monoclinic BiSbSeTe₂ (P2/m) (+1.5% uniaxial strain along [010], other dimensions held) was studied in HSE06+D3(BJ), where its calculated smallest direct gap equals 0.189 eV, its energy relative to the unstrained cell equals 1.946 meV/atom and its uniaxial stress, positive in tension equals 1.376 GPa.
Within HISS, orthorhombic ordered In₀.₂₅Ga₀.₇₅As (Pmm2) (-0.5% biaxial strain in the (010) plane) is found to have a calculated smallest direct gap of 1.463 eV, an energy relative to the unstrained cell of 0.604 meV/atom and a mean in-plane stress, positive in tension of -0.825 GPa. Measurements on In0.25Ga0.75As (alloy, F-43m) find a band gap of 1.18 eV (film, strained on GaAs, optical measurement).
rhombohedral BaSb₂As₂O₁₁ (R3̄m) was studied in DD-PBE0, where its calculated smallest direct gap equals 4.470 eV.
Within HSE12, FeSbAs (Pmn21) is found to have a calculated smallest direct gap of 1.870 eV.